rhombohedral As3 In7 P2 Sb2 [R3m, #160]
functional: r2SCAN
lowest Γ-point phonon frequency excluding acoustic modes (imaginary reported as negative): 23.64 cm-1
average lattice thermal conductivity at 300 K: 10.26 W/(m·K)
κ_L perpendicular to c at 300 K: 11.30 W/(m·K)
κ_L,c(300 K): 8.171 W/(m·K)
lattice thermal conductivity (κ_xx + κ_yy + κ_zz)/3 at 300 K with one isotope per element: 10.29 W/(m·K)

3R-WSe2
functional: vdW-DF-cx
computed E_gap: 0.97 eV
lab value: WSe2 (2H, P63/mmc): band gap = 1.2 eV (bulk, indirect)

Ti2NSb [R3m]
functional: MACE-MPA-0 (machine-learned potential)
volume per atom: 14.3 Å3/atom

tetragonal Ge1 O4 Sn1 [I4_1md, #109]
functional: PBEsol
remark: doubtful
static dielectric constant κ: 16.7

monoclinic Hg1 Pd10 Zn1 [C2/m, #12]
functional: MACE-MPA-0 (machine-learned potential)
remark: without LO-TO splitting
highest Γ-point phonon frequency: 198 cm-1

cubic Co4 Nb1 Rh1 [F-43m, #216]
functional: PET-OMat-S (machine-learned potential)
bulk modulus K: 196 GPa

orthorhombic Al1 Ga1 Mn4 [Cmmm, #65], biaxially strained by -3.6% in the (001) plane, cell otherwise fixed
functional: LDA
computed E_gap: 0.00 eV

orthorhombic Ba2 O3 Sc1 [Immm, #71], +1.5% [001] uniaxial strain, lateral dimensions fixed
functional: r2SCAN
remark: without LO-TO splitting
highest Γ-point phonon frequency: 441 cm-1